{"compound": "hydrogen in-diffusion at the stepped Ru(10-15) surface", "system": "1.0 H/nm², most stable site at depth ≤ 2.15 Å → most stable site at 2.15–4.3 Å depth", "method": "r²SCAN+rVV10 on rescaled rev-vdW-DF2 geometries", "remark": "not checked against measurements; not the effective barrier, as the route passes a lower minimum that would trap the atom", "transition-state energy relative to the initial state, excluding zero-point energy [eV]": 0.56}